DFT results

hafnium trisulfide (HfS3) [P2_1/m], atomically thin sheet, 1 monolayer
functional: PBE+D3(BJ)
nearest-neighbor distance averaged over all atoms: 2.343 angstrom
thickness t measured between outermost atomic centres: 5.886 angstrom
lattice constant a: 3.579 angstrom
lattice parameter b: 5.058 angstrom